Calculated properties

V<sub>2</sub>Lu<sub>2</sub>O<sub>7</sub> [P-1, No. 2] by r2SCAN+U => K<sub>0</sub> 122 GPa
Mn<sub>3</sub>MgO<sub>4</sub> [Pm-3m, No. 221] by r2SCAN+U => K<sub>0</sub> 162 GPa
Sc<sub>4</sub>AsS<sub>3</sub> [I4/mmm, No. 139] by r2SCAN+rVV10 => enthalpy of formation -2.03 eV/atom
VCs<sub>3</sub>Se<sub>4</sub> [I-43m, No. 217] by an optimally tuned hybrid (PBE-based, with a spin-orbit correction) => theoretical difference between the minimum direct gap and the fundamental gap with the optimally tuned hybrid functional 0.00 eV
zircon-type tantalum borate by DFT-HSE06 => magnetization M 0.00 μB/atom
germanium monoxide [P2<sub>1</sub>2<sub>1</sub>2<sub>1</sub>, No. 19], (010) facet by DFT-r2SCAN => valence band maximum below the vacuum level 5.56 eV
Mo<sub>6</sub>BiSe<sub>8</sub> [R-3, No. 148] by DFT-r2SCAN => enthalpy of formation -0.55 eV/atom
Ni<sub>2</sub>LaCa [Amm2, No. 38], (001) facet by RPBE => RPBE molecular adsorption energy of N<sub>2</sub> -0.61 eV
6H-silicon carbide, temperature: 300, carriers: electrons, doping: 19 by DFT-r2SCAN => AMSET electron mobility along the second-best axis at room temperature 1839 cm²/(V s), Fröhlich scattering fraction for electrons in the impurity-free crystal at room temperature 47 %, polar optical phonon scattering rate of electrons in the pure crystal at room temperature 1.3 per ps, μ<sub>e</sub> (n = 10¹⁹ cm⁻³, 300 K, AMSET) 154 cm²/(V s), electron conductivity σ<sub>n</sub> at room temperature (10¹⁹ electrons/cm³, AMSET) 247 S/cm, AMSET power factor at room temperature and optimal electron doping along the most favourable axis 70.7 μW/(cm K²)
MoBa<sub>2</sub>N<sub>3</sub> [Cmce, No. 64] by DFT-r2SCAN => crystal density 5.80 g/cm^3, energy above the convex hull of competing phases 31 meV atom⁻¹, atomisation energy per atom 5.00 eV/atom, DOS at the Fermi level 0.38 per eV per atom
hexagonal zirconium monoxide by r2SCAN+rVV10 => K<sub>0</sub> 215 GPa
ThB<sub>2</sub>C [R-3m, No. 166] by DFT-PBEsol => crystal density 9.12 g/cm^3, energy above the convex hull of competing phases -28 meV atom⁻¹, DOS at the Fermi level 0.19 per eV per atom